Within HSE06 on r2SCAN geometries, a Ga atom (bonded to 4 O; 3.46 Å from the defect) at an O vacancy (charge +2; the missing O was bonded to 1 In, 1 Ga and 1 Zn; nearest metals Zn at 1.9 Å, In at 2.2 Å, Ga at 2.5 Å, Ga at 3.2 Å and Ga at 3.3 Å) in low-density non-crystalline InGaZnO4 (mass density 4.75 g/cm³) (remark: such values missed their lab check; a learned potential made the glass) is found to have a ⁷¹Ga QCC (C_Q) of 23.0 MHz.